Q: What does r2SCAN+rVV10 give for RuO4 adsorbed on a full inhibitor layer of aniline (bound by aniline → C6H6N* + ½ H2; 1.9 per nm²), less one molecule per cell, on bare Ru(0001) surface (1.57 nm² surface unit cell)?
A: The closest approach of the molecule's O to any surface Ru atom is 1.95 Å, the height of the precursor Ru atom above the topmost heavy atom of the undisturbed layer is 0.6 Å and the net QTAIM (Bader) charge of the adsorbed species is -1.47 e.